Calculated properties

gas-phase dissociation InMe(SH)⁻ → In(SH)⁻ + CH3
functional: ωB97M-V//ωB97X-D3(BJ)
remark: not checked against measurements
dissociation energy at 0 K: 2.32 eV

H2O⁺ formation by elimination of neutral Mo(CO)4 from gas-phase Mo(CO)4(OH2)⁺
functional: ωB97M-V//ωB97X-D3(BJ)
remark: not checked against measurements; far from the other functionals
dissociation energy at 0 K: 6.26 eV

gas-phase dissociation Si(iBu)Cl2⁻ → Si(iBu)Cl + Cl⁻
functional: ωB97M-V//ωB97X-D3(BJ)
remark: not checked against measurements
dissociation energy at 0 K: 2.02 eV

gas-phase dissociation GeCl3(Me-amd)⁻ → GeCl3 + Me-amd⁻, Me-amd: N,N'-dimethylacetamidinato
functional: ωB97M-V//ωB97X-D3(BJ)
remark: not checked against measurements
dissociation energy at 0 K: 2.84 eV

gas-phase H-loss channel [GeH2(GeH3)]⁺ → [GeH(GeH3)]⁺ + H
functional: ωB97M-V//ωB97X-D3(BJ)
remark: not checked against measurements
dissociation energy at 0 K: 3.22 eV

the gas-phase dissociation CaF⁻ → Ca + F⁻
functional: ωB97M-V//ωB97X-D3(BJ)
remark: not checked against measurements
dissociation energy at 0 K: 3.01 eV

gas-phase dissociation Hf(NMe2)3(NEtMe)⁺ → Hf(NMe2)3 + NEtMe⁺ (rearranged)
functional: ωB97M-V//ωB97X-D3(BJ)
remark: not checked against measurements
dissociation energy at 0 K: 2.45 eV

the gas-phase dissociation IrCl3(NH2)⁺ → IrCl3 + NH2⁺
functional: ωB97M-V//ωB97X-D3(BJ)
remark: not checked against measurements
dissociation energy at 0 K: 4.58 eV

Zn(SiH3)2⁻(g) → Zn(SiH3)⁻(g) + SiH3(g)
functional: ωB97M-V//ωB97X-D3(BJ)
remark: not checked against measurements
dissociation energy at 0 K: 2.00 eV

gas-phase dissociation GaMe(NMe2)⁻ → Ga(NMe2) + CH3⁻
functional: ωB97M-V//ωB97X-D3(BJ)
remark: not checked against measurements
dissociation energy at 0 K: 2.30 eV

gas-phase Cl-loss channel [PtOCl2]⁺ → [PtOCl]⁺ + Cl
functional: ωB97M-V//ωB97X-D3(BJ)
remark: not checked against measurements
dissociation energy at 0 K: 2.58 eV

gas-phase dissociation Sn(O)Me⁺ (rearranged) → SnMe + O⁺
functional: ωB97M-V//ωB97X-D3(BJ)
remark: not checked against measurements
dissociation energy at 0 K: 12.13 eV

gas-phase dissociation SnMe(NH2)2⁺ → SnMe(NH2)⁺ + NH2
functional: ωB97M-V//ωB97X-D3(BJ)
remark: not checked against measurements
dissociation energy at 0 K: 3.33 eV

NH2 elimination from gaseous Sb(NH2)3⁺ yielding Sb(NH2)2⁺
functional: ωB97M-V//ωB97X-D3(BJ)
remark: not checked against measurements
dissociation energy at 0 K: 1.17 eV

dissociation of CClI3⁻ into CClI2 and I⁻ in the gas phase
functional: ωB97M-V//ωB97X-D3(BJ)
remark: not checked against measurements
dissociation energy at 0 K: 0.50 eV

bond cleavage in gaseous FeS2⁻ yielding FeS⁻ and a neutral S atom
functional: ωB97M-V//ωB97X-D3(BJ)
remark: not checked against measurements; unsure, as CCSD(T) disagrees; a ground state's spin is unsure
dissociation energy at 0 K: 4.51 eV